cuprite-type argentous oxide(111) slab, 5.4-Å-thick slab by DFT (PBEsol) -> ionization potential 5.4 eV
ordered In₀.₅Ga₀.₅P₀.₅As₀.₅ (Cm) by DFT (PBE) -> cell length a 13.70 Å, b-axis lattice constant 4.127 Å, c-axis lattice parameter 11.73 Å, lattice parameter β (conventional cell) 115.2 °
MgIn₂Sb(010) slab (Cm), 8.2-Å-thick slab by PBE+D3(BJ) -> density of states N(E) averaged over approximately E_F ± 0.2 eV 0.371 states/eV per atom
Zr3CN2 (P-3m1), (10-10) surface, 8.5 Å film by RPBE (remark: doubtful: it includes the strain energy of another functional's geometry) -> E_surf 2.4 J/m^2
β-GaS (P63/mmc), sheet, 2 layers by PBE+D3(BJ) -> average nearest-neighbour interatomic distance 2.342 Å, geometric thickness (center to center of the outermost atoms) 12.37 Å, average layer-to-layer distance 7.727 Å
AgGaS2, (110) film, about 8 Å thick (on the ordered crystal's own axes), with Te for the outermost S by DFT-LDA -> ionization potential 5.8 eV
FeCoAs₂ (Pmn2₁) by DFT (PBE) (remark: doubtful) -> density of states N(E) averaged over approximately E_F ± 0.2 eV 0.362 states/eV per atom
Co₈IrAg₂Cu (Pm) by DFT (PBEsol) -> calculated bandgap 0.0 eV
TiNbSiGe(010) slab (Cm), 9.1-Å-thick slab by WC -> workfunction 4.3 eV
MgTiCo₆C₂ (P4/mmm), V_C (q = 0), periodic cell with 40 atoms by r2SCAN meta-GGA -> density of states N(E) averaged over approximately E_F ± 0.4 eV 0.546 states/eV per atom, spin polarisation near the Fermi level -1.63 %, total spin magnetic moment of the cell 15.45 μB, largest atomic spin magnetic moment 1.336 μB
Fe, (111) film, about 7 Å thick, with Ru for the outermost Fe by DFT (PBEsol) -> density of states N(E) averaged over approximately E_F ± 0.2 eV 1.399 states/eV per atom, spin polarisation near the Fermi level 22.90 %, largest atomic spin magnetic moment 2.418 μB
palladium(II) selenide (PdSe) (P3̄m1) by DFT (PBEsol) -> density of states N(E) averaged over approximately E_F ± 0.4 eV 0.524 states/eV per atom
scandium tantalate (ScTaO₄) (C2/m) by MACE-MPA-0 (machine-learned potential) -> lowest Γ-point phonon frequency excluding acoustic modes (imaginary reported as negative) 65.06 1/cm
ordered SrZr₀.₅Ti₀.₅O₃ (I4/m) by DFT (PBE) -> cell length a 5.682 Å, c-axis lattice parameter 8.157 Å, mass per unit volume 5.175 g/cc, average nearest-neighbour interatomic distance 2.122 Å, smallest interatomic separation 1.981 Å
A15 Mo3Ga (Pm-3n), Pb substituting for Ga, 1 in 8 by AM05 -> density of states N(E) averaged over approximately E_F ± 0.4 eV 0.479 states/eV per atom
hP12-tungsten diboride (P6₃/mmc), C_B (site 2 of 3), site fraction 1/32 by r2SCAN meta-GGA -> density of states N(E) averaged over approximately E_F ± 0.4 eV 0.287 states/eV per atom